monoclinic (P21/c) Hf0.25Zr0.75O2 with uncompensated vacancies on 4.69% of the O sites, stress-free, one quasi-random Zr24Hf8O61 cell by r2SCAN+rVV10 (remark: not checked against measurements) => smallest pseudocubic lattice constant 5.110 angstrom, intermediate pseudocubic lattice constant 5.223 angstrom, longest pseudocubic lattice parameter 5.253 angstrom
gas-phase conversion of SiH3Cl to Si2H6 via silylation by SiH4 with release of HCl by CCSD(T)//ωB97X-D3(BJ) (remark: not checked against measurements) => activation enthalpy at 298 K relative to the separated reactants on the singlet surface 250.5 kJ mol⁻¹
NiSi growth by thermal ALD (Ni(C5H5)(NO) → SiH2I2) on NiSi(111) with Ni/Si termination, doses: 10 Pa for 2 s then 100 Pa for 10 s, with 5 s purges by a mean-field microkinetic model on rev-vdW-DF2 (worse than guessing on published processes) (remark: this model missed its lab check; the model has no sink for the precursor's carbon, so any that stays limits growth; some by-products' volatility is assumed; saturation is unsure, as dense layers rebuild the surface; no growth of NiSi, with solid Si3N4 favoured; that may be false, as this functional puts deposition too far uphill; not yet steady) => net number of Ni atoms deposited per unit area per cycle at 100 °C 0.0065 atoms/nm², net number of Si atoms deposited per unit area per cycle at 100 °C 0.037 atoms/nm²
gas-phase ion-pair process e⁻ + C2HF → CF⁺ + CH⁻ + e⁻, parent molecule: fluoroacetylene by CCSD(T)//ωB97X-D3(BJ) (remark: not checked against measurements) => thermochemical threshold at 0 K 15.30 eV
WO2Br2(ads) → WOBr2(ads) + O(ads) on the W(110) surface by optB88-vdW//rev-vdW-DF2 (remark: the same calculation in rev-vdW-DF2 missed its lab check; a bond is so stretched that an adsorbate may be little more than its pieces; the barrier may be far too high, as the path may not begin at the reactant's lowest pose; no saddle, as the path falls straight to the products; further bonds break past the saddle) => E_max(proposed path) − E(adsorbed reactant) 0.50 eV
hydroxylated monoclinic ZrO2(001) with 7.5 bridging OH/nm², reaction O-H* + AlMe2(OiPr) → O-AlMe(OiPr)* + CH4 (first ligand exchange), 1.07 nm² cell by HSE06-D3(BJ)//r2SCAN+rVV10 (remark: r2SCAN+rVV10 missed its lab check on barriers) => activation energy with respect to the adsorbed reactant 0.80 eV, transition-state energy relative to the separated reactants -2.05 eV, reverse barrier from the adsorbed products 1.00 eV
the gas-phase reaction SiF3(OMe) → SiF2(OMe) + F by a collision-limit estimate on ωB97M(2)//PBE0-D3(BJ) (remark: not checked against measurements) => upper-limit estimate of log10(k∞ / s⁻¹) at T = 200 °C -56.9, upper-limit estimate of log10(k∞ / s⁻¹) at T = 300 °C -43.8, upper-limit estimate of log10(k∞ / s⁻¹) at T = 400 °C -34.7
amorphous In-Ga-Zn oxide (In:Ga:Zn = 10:1:1), In atom (neighbours O at 2.15, 2.17, 2.17, 2.19, 2.20 and 2.26 Å; nearest metal Ga at 3.02 Å; 5.28 Å from the defect) at an O vacancy (charge +1; the missing O was bonded to 3 In; nearest metals In at 1.7 Å, In at 2.1 Å, In at 2.7 Å, In at 3.0 Å and In at 3.5 Å) by HSE06 on r2SCAN geometries (remark: a learned potential made the glass; the structure isn't a minimum in HSE06; this form is never the stable one in HSE06) => site-projected s spin magnetisation (PAW sphere) 0.001 electrons, p-orbital spin population in the atom's PAW sphere 0.001 electrons, local d spin magnetization in the PAW sphere 0.001 electrons
H2 on Mo(321) with 13.5 preadsorbed H atoms per nm², 1.11 nm² cell by rev-vdW-DF2 => smallest bond length between H of the adsorbate and Mo of the surface 1.95 angstrom, H-H bond length of the adsorbed species 0.83 angstrom
two-atom system of uncharged Al and Cu in free space, lowest electronic state found, relative to the separate atoms by scalar-relativistic PBE0 (remark: not checked against measurements) => interaction energy ΔE_int at 1.1 Å 33.81 eV, interaction energy ΔE_int at 1.2 Å 21.45 eV, interaction energy ΔE_int at 1.3 Å 13.70 eV, interaction energy ΔE_int at 1.4 Å 8.647 eV, interaction energy ΔE_int at 1.5 Å 5.092 eV, interaction energy ΔE_int at 1.6 Å 2.620 eV
H solute at the fcc Rh Σ3 (112)[1-10] STGB, 1.41 solute atoms per nm² by RPBE (remark: the same calculation in r2SCAN missed its lab check) => E_seg at the most stable site (reference: most stable site in bulk Rh, negative = bound) -0.22 eV
bare TiN(100), reaction MoCl5 → MoCl4* + Cl* at a full inhibitor layer of 1-hexyne (bound by BuCCH → C6H9* + ½ H2; 5.6 per nm²), 1.78 nm² cell by r2SCAN+rVV10 (remark: not checked against measurements; the inhibitors move aside, over an unknown barrier) => adsorbed-product state energy with respect to the isolated reactants -3.24 eV
host Al-O bond close to the interface of an amorphous Al2O3 film on amorphous InGaZnO4, 0.1 Å into the amorphous InGaZnO4 from interface 1, total charge 0, reaction: Al-O + H2 → Al-H + H-O by RPBE (remark: one path at one site in one model; the bonds that change differ from those named; a doubtful saddle; no saddle lies above both ends; not checked against measurements) => Ea (forward) 1.51 eV, Ea,rev 0.00 eV
Al(acac)(CH3)2(ads) on Ni(111), acac: acetylacetonate by rev-vdW-DF2 (remark: some starts fell apart, so it may be short-lived) => smallest bond length between C of the adsorbate and Ni of the surface 2.02 angstrom, smallest bond length between O of the adsorbate and Ni of the surface 2.02 angstrom, length of the longest Al-C bond within the adsorbed species 1.97 angstrom, length of the longest C-C bond within the adsorbed species 1.51 angstrom, aluminum–oxygen bond length in the adsorbate 1.86 angstrom, length of the longest C-O bond within the adsorbed species 1.40 angstrom
gaseous In(OiPr)⁻, doublet, anion of: isopropoxoindium by ωB97X-D3(BJ) => Hirshfeld charge on In -0.42 e, Hirshfeld charge on the isopropoxide ligand -0.58 e, Hirshfeld spin on In 0.91, Hirshfeld fragment spin of the propan-2-olato ligand 0.09
the second transition state in the aqueous cleavage of the Si-C bond of Si(NH2)3-CH2SiH3 (a cluster model of SiCN) by F⁻, 3 further explicit waters, etchant at 1 mol/L, associative path; at this point: Si-C breaks and H transfer by B3LYP-D4/C-PCM => Si–C distance to the leaving group 3.032 angstrom, absolute value of the imaginary frequency 172 cm⁻¹
Si adatom on a freestanding h-BN monolayer by dielectric-dependent range-separated hybrid r2SCAN (remark: a charge is only barely stable) => thermodynamically stable charge state with the Fermi level at mid-gap 0.00 e, most positive stable charge state 2 e, lower end of the range of stable charges -1 e
the aqueous oxidation of the Ge-H bond of GeH(GeH3)2-H (a cluster model of germanium) by peracetic acid with HF, 3 further explicit waters, etchant at 1 mol/L, its parts already together, one-step oxidation by ωB97M-V/SMD//B3LYP-D4 (remark: this method missed its lab check; B3LYP-D4 and ωB97M-V disagree, so the saddle may be misplaced; probably too high, as this functional overestimates saddles with a long O-O bond; ωB97M-V's barriers for Ge and SiGe are far above those from measured etch rates) => Gibbs free energy barrier at 25 °C (largest rise from the reactants or any preceding minimum) 123.4 kJ mol⁻¹, common logarithm of the transition-state theory (TST) rate per bond per second with 1 molar pre-associated etchant at 25 °C -8.8
Al-terminated Al3Ti(110) surface with one Al atom at 5.4 Å depth replaced by Ni by BEEF-vdW on rescaled rev-vdW-DF2 geometries (remark: the same calculation in rev-vdW-DF2 missed its lab check on pure metals) => formation energy of substitutional Ni with respect to elemental solid Al and ferromagnetic bulk Ni 0.45 eV
gas-phase reaction SeBr2 + H2O → SeBr(OH) + HBr by r2SCAN-D4//PBE0-D3(BJ) (remark: not checked against measurements; the barrier from the reactants' complex may be much higher) => enthalpy of activation, ΔH‡, at T = 298 K for a single step, with separated reactants as the zero of enthalpy 73.2 kJ mol⁻¹
fcc Ir Σ3 (111)[1-10] symmetric tilt grain boundary by GGA-PBEsol (remark: the same calculation in r2SCAN missed its lab check; sensitive to the k-points) => specific grain boundary energy 0.211 J m⁻²
P at the coincidence interface of Rh(111) with Ti-terminated TiN(111), substituting on the most compressed Rh site, one solute atom per 1.00 nm², matched at 16:13 surface cells, rotated by 13.9°, TiN strained by -0.4% and -0.4% by r²SCAN (remark: not checked against measurements; an idealized interface, with no sites tried inside the TiN) => energy change on moving the solute from a substitutional site in bulk Rh to the segregation site -0.16 eV
amorphous Ga2O3, Ga atom (bonded to 4 O; 3.36 Å from the defect) at an O vacancy (charge 0; the missing O was bonded to 3 Ga; nearest metals Ga at 1.6 Å, Ga at 1.6 Å, Ga at 1.9 Å, Ga at 3.4 Å and Ga at 3.5 Å) by r²SCAN (remark: not checked against measurements; a learned potential made the glass; with the core hole its sign may differ) => initial-state Ga 1s core-level shift (CLS) from the mean Ga binding energy in the defect-free film 0.08 eV, Ga 1s BE shift (initial state only, same atom, defective minus pristine) -0.08 eV
zero-bias MIM junction of FE HfO2(111) (Pca2_1) with Ru(0001) on both sides, 6 cation planes thick, hcp Ru strained to fit the film, abrupt single-domain model, polarization counted from cubic fluorite, planes counted from the interface that the polarization points away from by r2SCAN+rVV10 (remark: not checked against measurements) => cation ⟨q_Bader⟩ in cation layer 1 2.57 e, cation ⟨q_Bader⟩ in cation layer 2 2.66 e, cation ⟨q_Bader⟩ in cation layer 3 2.66 e, cation ⟨q_Bader⟩ in cation layer 4 2.66 e, cation ⟨q_Bader⟩ in cation layer 5 2.66 e, cation ⟨q_Bader⟩ in cation layer 6 2.51 e
Br atom elimination from CoBr2 upon gas-phase electron capture to leave the CoBr⁻ anion by r2SCAN-D4//ωB97X-D3(BJ) (remark: not checked against measurements; a ground state's spin is unsure) => thermochemical threshold at 0 K 2.16 eV
gas-phase ligand-exchange reaction ScCl3 + BH3 → ScHCl2 + BH2Cl by ωB97X-D3(BJ) => length of the newly formed Sc–H bond in the first product 1.79 angstrom, Mayer bond index for the Sc-H bond formed in the first product 0.96, q_Sc (Hirshfeld, product 1) 0.71 e
solid Ti(C13H14Si)(NMe2)2 (C13H14Si has SMILES c1c[cH-]c([Si]2(c3cc[cH-]c3)CCC2)c1), molecular crystal, space group P-1, 2 formula units per primitive cell, hypothetical packing copied from the Zr analogue by r2SCAN-D4//rev-vdW-DF2 (remark: the same calculation in rev-vdW-DF2 missed its lab check on differences between like compounds) => sublimation energy at 0 K without ZPE 111.2 kJ mol⁻¹, subl. enthalpy (298 K, ΔE_static − 2RT approximation) 106.2 kJ mol⁻¹, D4 dispersion correction to the static sublimation energy 78.7 kJ mol⁻¹
HCHO on Al/Sc-terminated Al3Sc(111) by detailed balance with unit sticking on optB88-vdW//rev-vdW-DF2 (remark: the same calculation in rev-vdW-DF2 missed its lab check on binding energies) => log10(kd/s⁻¹) for desorption at 200 °C -5.9, log10(kd/s⁻¹) for desorption at 300 °C -1.9, log10(kd/s⁻¹) for desorption at 400 °C 0.9
Pd-alloyed Co(0001), with a top-layer Pd fraction of 0.25 by r2SCAN+rVV10 (remark: the added element's arrangement is assumed) => WF 5.07 eV
hydroxylated wurtzite ZnO(0001), with 5.6 bridging OH per nm², band of the bend of OH bonded to three Zn (the higher in wavenumber of 2 such; 9 modes per cell), 1.1 nm² cell by r2SCAN+rVV10 (remark: such values missed their lab check in r2SCAN+rVV10; the slab has an unscreened polarization field) => intensity-weighted band centre (harmonic) 590 cm⁻¹, harmonic wavenumber with deuterium substituted for hydrogen 442 cm⁻¹
bare Pt(111), reaction Hf(NMe2)4 → Hf(NMe2)3* + NMe2* (Hf(NMe2)4 = tetrakis(dimethylamido)hafnium) at a full inhibitor layer of butanethiol (bound by BuSH → C4H9S* + ½ H2; 5.4 per nm²), less one molecule per cell,, 1.67 nm² cell by optB88-vdW//r2SCAN+rVV10 (remark: not checked against measurements; a surface atom is drawn up, over an unknown barrier; the inhibitors move aside, over an unknown barrier) => adsorbed-product state energy with respect to the isolated reactants 1.20 eV
neutral Sc–O bond hydrolysis in ScF2(H2O)–OSc(OH)2(H2O) (Sc2O3 cluster model) in water, 3 further explicit waters, in pure water, hydrolysis by LC-ωPBE-D3(BJ)/SMD//B3LYP-D4 (remark: this method missed its lab check; includes the metal's uptake of water; the metal may hold too few waters; forms with a further bridge, which can be much lower, were left out) => ΔGRC relative to isolated reactants (T = 25 °C) -70.1 kJ mol⁻¹, free energy change from the separate reactants to the Sc-O bond-breaking transition state at 25 °C -17.5 kJ mol⁻¹, free energy of the product complex with respect to the isolated reactants at 25 °C -38.1 kJ mol⁻¹